Simulation summary

At the DFT-PBEsol level, CuPt-ordered GaAlAs2 in R3m shows a harmonic average of the effective mass of holes over crystal directions of 0.175 m0.